Calculated properties

tetragonal lutetium zinc thallium carbide LuZnTlC2 in P-4m2, #115 was studied in PBE, where its density equals 8.468 g/cm³, its mean distance to the nearest neighbour equals 2.365 Å, its lattice constant a equals 4.056 Å, its lattice constant c equals 5.588 Å and its mean distance from the Lu site to its 4 nearest neighbours equals 2.289 Å. MoSiAs in P4/nmm was studied in PBE, where its density equals 7.072 g/cm³, its mean distance to the nearest neighbour equals 2.572 Å, its lattice constant a equals 3.473 Å, its lattice constant c equals 7.748 Å and its mean distance from the Mo site to its 9 nearest neighbours equals 2.656 Å.